Computed values

r²SCAN run on CaZrS₃O₁₂ (space group R3c, No. 161) (remark: signs depend on the cell's orientation) finished: second-harmonic coefficient (d22) = 0.88 pm/V, second-harmonic coefficient (d33) = -0.73 pm/V, second-harmonic coefficient (d31) = 0.67 pm/V
r²SCAN run on GeS (space group Imm2, No. 44) (remark: signs depend on the cell's orientation) finished: second-harmonic coefficient (d33) = 50.3 pm/V, second-harmonic coefficient (d32) = -9.89 pm/V, second-harmonic coefficient (d31) = 5.65 pm/V
r²SCAN run on NaBe₂BO₃F₂ (space group C2, No. 5) (remark: signs depend on the cell's orientation) finished: second-harmonic coefficient (d22) = 0.58 pm/V, second-harmonic coefficient (d23) = -0.47 pm/V, second-harmonic coefficient (d14) = 0.23 pm/V, second-harmonic coefficient (d16) = -0.08 pm/V
r²SCAN run on Ca₂AsPO₇ (space group Cm, No. 8) (remark: signs depend on the cell's orientation) finished: second-harmonic coefficient (d11) = 1.25 pm/V, second-harmonic coefficient (d31) = 0.30 pm/V, second-harmonic coefficient (d33) = -0.29 pm/V, second-harmonic coefficient (d12) = -0.11 pm/V, second-harmonic coefficient (d13) = -0.03 pm/V, second-harmonic coefficient (d32) = 0.01 pm/V
r²SCAN run on Mg₂VO₇P (space group Cm, No. 8) (remark: signs depend on the cell's orientation) finished: second-harmonic coefficient (d11) = 8.79 pm/V, second-harmonic coefficient (d33) = -3.34 pm/V, second-harmonic coefficient (d31) = -3.27 pm/V, second-harmonic coefficient (d32) = 1.58 pm/V, second-harmonic coefficient (d13) = 0.61 pm/V, second-harmonic coefficient (d12) = 0.26 pm/V
r²SCAN run on CsNO₂ (space group P3₁21, No. 152) (remark: signs depend on the cell's orientation) finished: second-harmonic coefficient (d11) = 0.21 pm/V
r²SCAN run on GaBaAsO (space group P6₃mc, No. 186) (remark: signs depend on the cell's orientation) finished: second-harmonic coefficient (d31) = -1.51 pm/V, second-harmonic coefficient (d33) = -1.26 pm/V
r²SCAN run on VLaCa₂N₄ (space group Pmn2₁, No. 31) (remark: signs depend on the cell's orientation) finished: second-harmonic coefficient (d33) = 14.0 pm/V, second-harmonic coefficient (d31) = -9.10 pm/V, second-harmonic coefficient (d32) = -5.99 pm/V
r²SCAN run on AlAs3O9 (space group Cc) (remark: signs depend on the cell's orientation) finished: second-harmonic coefficient (d32) = -1.43 pm/V, second-harmonic coefficient (d11) = -1.32 pm/V, second-harmonic coefficient (d33) = 0.62 pm/V, second-harmonic coefficient (d31) = 0.59 pm/V, second-harmonic coefficient (d13) = 0.54 pm/V, second-harmonic coefficient (d12) = 0.04 pm/V
r²SCAN run on BeSiAsP (space group Cc, No. 9) (remark: signs depend on the cell's orientation) finished: second-harmonic coefficient (d32) = 22.8 pm/V, second-harmonic coefficient (d31) = -22.8 pm/V, second-harmonic coefficient (d11) = 9.39 pm/V, second-harmonic coefficient (d12) = -1.64 pm/V, second-harmonic coefficient (d13) = -1.14 pm/V, second-harmonic coefficient (d33) = 0.30 pm/V
r²SCAN run on cristobalite-type BAsO₄ (remark: signs depend on the cell's orientation) finished: second-harmonic coefficient (d14) = 2.44 pm/V, second-harmonic coefficient (d31) = 1.64 pm/V
r²SCAN run on kaolinite Al₂Si₂O₉H₄ (remark: signs depend on the cell's orientation) finished: second-harmonic coefficient (d33) = 0.89 pm/V, second-harmonic coefficient (d22) = -0.12 pm/V, second-harmonic coefficient (d12) = 0.12 pm/V, second-harmonic coefficient (d16) = -0.04 pm/V, second-harmonic coefficient (d14) = 0.04 pm/V, second-harmonic coefficient (d32) = -0.03 pm/V